LDA run on BaZrO3 perovskite, (001) film at -2% biaxial strain, space group I4/mcm, pseudocubic axes a ≤ b, single domain at 0 K and fixed strain (remark: not checked against measurements) finished: out-of-plane εr between E = −1 and +1 MV/cm = 54.2, induced polarization along the film normal at E = 1 MV/cm = 4.71 μC cm⁻², ESD (1 MV/cm, field normal to film) = 2.40 J/cm³